[LAK on r²SCAN geometries] a-InGaZnO₄ cooled at a rate of 270 × 10¹² K/s, O atom (bonded to 1 In, 1 Ga and 2 Zn; 3.71 Å from the defect) at interstitial H (charge -1; as a hydroxyl; nearest metals Zn at 2.6 Å, In at 2.6 Å, In at 2.7 Å, Ga at 3.0 Å and In at 3.4 Å) (remark: such values missed their lab check; a learned potential made the glass; metals trap two of the electrons, and in HSE06 such forms are almost never as stable as charge +1; the sign means little, as η is near 1): ¹⁷O quadrupolar coupling constant C_Q = 3.44 MHz